DFT results

According to r2SCAN+rVV10, Cu3Ag3Sn2 (Pmm2) (+2% biaxial strain in the (001) plane) has a computed band gap of 0.0 eV.